DFT results

- Hf2PtSe4Te2, neutral Pt-on-Se antisite (site 3 of 4) in a sheet, 27-atom cell: HSE06 vertical height h between the lowest and highest atoms 3.442 angstrom, average nearest-neighbor outward relaxation at the defect site 0.003 angstrom, greatest distance moved by any host atom 0.093 angstrom
- Ti4ZnGa11 [#99], Hf(Ti) defect (site 2 of 4), doped with 25% hafnium: GGA-PBEsol average DOS within approximately ±0.4 eV of the Fermi level 0.294 states/eV per atom